Crystal, Space group, System, observed, Theory, Remark, Result
amorphous indium gallium zinc oxide with an atomic ratio of In:Ga:Zn = 1:3:6, -, "O atom (neighbours Ga at 1.83 Å (which has 4 O), Zn at 1.96 Å (4 O), In at 2.24 Å (6 O)), defect-free, quenched sample 4, rearranged to a lower form, 1 eV broadening, energy scale calibrated to ZnO's measured peak", -, LAK with a full core hole on r2SCAN geometries, not checked against measurements; a learned potential made the glass, peak cross-section of the O K-edge absorption (1st of 3 peaks) 1.08 Mb; peak cross-section of the O K-edge absorption (2nd of 3 peaks) 0.47 Mb; peak cross-section of the O K-edge absorption (3rd of 3 peaks) 0.52 Mb
the reaction Si3H8* + I* → SiH3SiH2SiH2* + HI* on Si-terminated Mo3Si(110), -, -, -, harmonic transition-state theory on optB88-vdW//rev-vdW-DF2, the same calculation in rev-vdW-DF2 missed its lab check on barriers; an adsorbate has partly split, "log10 of the backward rate constant in s⁻¹ (300 °C, per site at unit coverages) 10.1"
amorphous In-Ga-Zn oxide (In:Ga:Zn = 5:1:6), -, "Zn atom (bonded to 5 O; to 4 O without the defect; 2.45 Å from the defect) at interstitial H (charge -1; as a hydroxyl; nearest metals Zn at 2.4 Å, Zn at 2.5 Å, Zn at 2.5 Å, Ga at 2.7 Å and In at 2.8 Å)", -, LAK on r2SCAN geometries, "such values missed their lab check; a learned potential made the glass; it may ionize in a larger cell; metals trap two of the electrons, and in HSE06 such forms are almost never as stable as charge +1; includes a lasting rearrangement of the glass", quadrupole coupling C_Q of ⁶⁷Zn 6.3 MHz
Cu (copper), #225, "O_i diffusion, under 1 bar of O2, as if the solution stayed dilute and no compound formed", -, r2SCAN + harmonic transition-state theory, this method missed its lab check on diffusivities, log10 of the permeability in atoms/(m s) (100 °C) 8.8; log10 of the permeability in atoms/(m s) (400 °C) 12.9; log10 of the permeability in atoms/(m s) (800 °C) 14.9
β-Si3N4(0001) with 6.0 NH2 and 6.0 NH per nm², -, "etch step (*N)2(*NH)SiH + H2O(g) → (*N)2SiH(OH)···*NH2 (H2O adding across the Si-N back bond (to *NH)), 1.50 nm² cell", -, RPBE//r2SCAN+rVV10, not checked against measurements, adsorption energy before reaction (negative if bound) -0.15 eV; reaction energy (from the separated reactants to the product) 1.00 eV
"Bi(NMe2)3 adsorbed on hydroxylated α-Al2O3(0001), with 15.3 bridging OH per nm²", -, "coverage 0.73 per nm², intact", -, ωB97M-V//r2SCAN+rVV10, not checked against measurements, adsorption energy (negative if bound) -1.24 eV
CoAl (cobalt monoaluminide), #221, "Co randomly substituted for Al, 6.1 per 100 lattice sites, or 12% of the Al sites, begun with parallel moments", -, LDA on PBEsol geometries, -, density of states at the Fermi level 0.76 states/(eV atom)
CF3CO adsorbed on Ru(0001), -, -, -, rev-vdW-DF2, this method missed its lab check, "formation energy (against H2O(g), CH4(g), HF(g) and H2(g)) 3.48 eV"
melt-quenched amorphous InGaZnO4 (quench rate 3 K/ps), -, "O atom (neighbours Ga at 1.86 Å (which has 4 O), Ga at 1.88 Å (4 O), Ga at 1.88 Å (4 O)), defect-free, quenched sample 3, 1 eV broadening, energy scale calibrated to ZnO's measured peak", -, LAK with a full core hole on r2SCAN geometries, such values missed their lab check; a learned potential made the glass, onset of the O K-edge absorption (where the cross-section reaches 0.25 Mb) 533.47 eV; centroid of the O K-edge absorption (over 528 to 548 eV) 538.72 eV; peak energy of the O K-edge absorption (1st of 2 peaks) 535.4 eV; peak energy of the O K-edge absorption (2nd of 2 peaks) 537.5 eV
ferroelectric orthorhombic zirconium(IV) oxide, -, Cd_Zr, -, hybrid DFT (HSE06), a further charge may be stable, highest stable charge 0.00 e; lowest stable charge -2 e
amorphous indium gallium zinc oxide with an atomic ratio of In:Ga:Zn = 3:1:2, -, "Zn atom (bonded to 4 O at 1.93 to 2.03 Å), defect-free, quenched sample 2", -, HSE06 on r2SCAN geometries, such values missed their lab check; a learned potential made the glass, quadrupole coupling C_Q of ⁶⁷Zn -14.6 MHz
bare Pt(111), -, "reaction Mo(CO)6 → Mo(CO)5* + CO*, 1.07 nm² cell, gas at 10 Pa", -, transition-state theory on optB88-vdW//r2SCAN+rVV10, "r2SCAN+rVV10 missed its lab check on sticking probabilities; a lower, reacted state exists; its electronic state is in doubt", Arrhenius activation energy of the reaction from the adsorbed state (250 °C) 0.10 eV; log10 of the rate constant of the reaction from the adsorbed state in s⁻¹ (250 °C) 11.8; log10 of the reverse rate constant in s⁻¹ (250 °C) 2.0; log10 of the reaction probability per collision (250 °C) 0.0
amorphous form of Ga2O3, -, "O vacancy (charge +1; the missing O was bonded to 3 Ga; nearest metals Ga at 1.6 Å, Ga at 1.9 Å, Ga at 2.3 Å, Ga at 3.0 Å and Ga at 3.7 Å)", -, hybrid DFT (HSE06), not checked against measurements; a learned potential made the glass, energy relative to the mean of the two neighbouring charge states (positive if this form is never stable) 0.27 eV
wurtzite aluminium nitride, -, "Si_i, in the growth that favours it most, with chemical potentials relative to the elements of 0 eV for Si", -, r2SCAN with HSE06 band edges, a lower state may be missing; an unsure finite-size correction; not checked against measurements, formation energy with Fermi level at valence band top (charge +3) 0.19 eV; formation energy with Fermi level at valence band top (charge +2) 2.19 eV; formation energy with Fermi level in mid gap 7.79 eV
"pyrrole adsorbed on 4H-SiC(0001), with one OH on each top Si atom", -, "coverage 1.02 per nm², intact", -, HSE06-D3//r2SCAN+rVV10, not checked against measurements; an idealized termination, adsorption energy (negative if bound) -0.45 eV
gaseous As(O)H, -, name: hydridooxoarsenic, -, ωB97M-V//ωB97X-D3(BJ), -, change in the cation's energy on relaxing from the neutral's geometry (the cation is rearranged) -2.08 eV; change in the anion's energy on relaxing from the neutral's geometry -0.12 eV
Rh (elemental rhodium), #225, "in shear on (110) along [001], other stresses relaxed", -, RPBE, past the first instability in r2SCAN, true shear stress (at 14% shear strain) 21.3 GPa; true shear stress (at 17.5% shear strain) 24.6 GPa; true shear stress (at 21% shear strain) 27.0 GPa; true shear stress (at 24.5% shear strain) 28.5 GPa; true shear stress (at 28% shear strain) 29.1 GPa; true shear stress (at 29.8% shear strain) 28.9 GPa
wurtzite gallium mononitride, #186, "Cu_Ga, charge 0, spin 1, about Cs symmetry, nucleus: N with 3 Ga at 1.91 to 1.95 Å and 1 Cu at 1.96 Å, 1.96 Å from the atom with the most spin, mean of 2 alike", -, PBEsol on HSE06 geometries, -, isotropic ¹⁴N hyperfine coupling a 4.02 MHz; axial ¹⁴N hyperfine coupling b (A∥ = a + 2b) 2.59 MHz; quadrupole coupling eQVzz/h of ¹⁴N -0.99 MHz; net spin on the atom (in its Voronoi cell) 0.156 electrons
diamond cubic Si, Fd-3m, "Tl on Si's site, in its lowest form at each charge", "Si (Fd-3m): defect level above the valence band = 260 meV (for Tl, acceptor, substitutional)", hybrid DFT (HSE06), -, transition level above valence band (0/-1) 0.20 eV; pressure coefficient of the transition level's height above the valence band (0/-1) -3 meV/GPa; pressure coefficient of the transition level's depth below the conduction band (0/-1) -14 meV/GPa
(2×1)-reconstructed Si0.5Ge0.5(100) with each dimer atom capped by one H, -, "reaction Si-H* + PH3 → Si-PH2* + H2, 1.22 nm² cell", -, rev-vdW-DF2//r2SCAN+rVV10, not checked against measurements; one random arrangement of the alloy, reaction energy (from the separated reactants to the adsorbed products) -0.35 eV; reaction energy (from the separated reactants to the separated products) -0.31 eV; desorption energy of the gaseous product 0.04 eV
"adsorption structure of HF on unterminated cubic TaN(100), distorted", -, "coverage 0.65 per nm², reacted: split into F (on Ta) and H (on Ta), 1 F-H bond opened", -, rev-vdW-DF2, "the same calculation in r2SCAN+rVV10 missed its lab check; the thin slab distorts; the surface is metastable, as it has a lower form", reactive adsorption energy from the gas (negative if exothermic) -2.50 eV
gaseous Bi(SH)2, -, name: bis(sulfanyl)bismuth, -, ωB97X-D3(BJ), -, zero-point energy 0.496 eV; lowest harmonic wavenumber 99 cm-1; highest harmonic wavenumber 2752 cm-1
α-quartz silicon(IV) oxide, -, "Mg_Si–V_O pair, charge -2, atom: Mg with 3 O at 1.90 Å, part of the defect", -, r2SCAN ΔSCF, "such values missed their lab check, which had only other elements; the frozen core may make Mg's shifts 10 to 20% too large", core-level Mg 2p binding-energy shift (relative to Mg on Si's site at charge -2) 0.25 eV; initial-state part of the Mg 2p shift (relative to Mg on Si's site at charge -2) 0.55 eV; final-state (screening) part of the Mg 2p shift (relative to Mg on Si's site at charge -2) -0.30 eV
SrHfO3 (perovskite), -, "(001) film at -2% biaxial strain, space group P21/m", -, r2SCAN+rVV10, not checked against measurements, mean bond length of Sr 2.655 Å; shortest bond of Sr 2.464 Å; effective coordination number of Sr 8; largest displacement of Sr from its ideal site 0.13 Å; mean bond length of Hf 2.063 Å; shortest bond of Hf 2.047 Å